Simulation summary

Formula	Case	Method	Remark	Zero point energy (ZPE) [eV]
gaseous Fe(dmbd)(CO)3⁺	doublet, cation of: tricarbonyl(2,3-dimethylbutadiene)iron	ωB97X-D3(BJ)	-	4.646
gaseous Cr(C2Me2)(CO)4	name: (2-butyne)tetracarbonylchromium	ωB97X-D3(BJ)	-	3.324
gaseous Se(NH2)(OtBu)⁻	doublet, anion of: amido(tert-butoxo)selenium	ωB97X-D3(BJ)	-	4.079
gaseous Hf(allyl)(NMe2)3	name: (allyl)tris(dimethylamido)hafnium	ωB97X-D3(BJ)	-	8.573
gaseous ScH(tBu)2⁻	doublet, rearranged, anion of: bis(tert-butyl)hydridoscandium	ωB97X-D3(BJ)	-	6.591
gaseous BMe2(acac)	name: (acetylacetonato)dimethylborane	ωB97X-D3(BJ)	-	5.264
gaseous Ti(OMe)3(OSiMe3)	name: trimethoxo(trimethylsiloxo)titanium	ωB97X-D3(BJ)	-	6.585
gaseous AsH2(NiPr2)⁻	doublet, anion of: (diisopropylamino)arsine	ωB97X-D3(BJ)	the ion is at best metastable	5.622
gaseous MgH(NiPr2)⁻	doublet, anion of: (diisopropylamido)hydridomagnesium	ωB97X-D3(BJ)	the ion is at best metastable	5.396
gaseous W(CO)4(NMe3)⁻	doublet, anion of: tetracarbonyl(trimethylamine)tungsten	ωB97X-D3(BJ)	-	4.241
gaseous La(OH)(OiPr)2⁻	doublet, anion of: hydroxodiisopropoxolanthanum	ωB97X-D3(BJ)	-	5.599
gaseous NbCl4(NEtMe)	name: tetrachloro(ethylmethylamido)niobium	ωB97X-D3(BJ)	-	3.187
gaseous AsH(NEt2)2⁺	doublet, cation of: bis(diethylamino)arsine	ωB97X-D3(BJ)	-	7.862
gaseous SnF(hmds)⁺	doublet, cation of: (bis(trimethylsilyl)amido)fluorotin	ωB97X-D3(BJ)	-	6.284
gaseous Cr(CO)4(NH3)	name: amminetetracarbonylchromium	ωB97X-D3(BJ)	-	1.967
gaseous MnEt(CO)5	name: pentacarbonyl(ethyl)manganese	ωB97X-D3(BJ)	-	2.986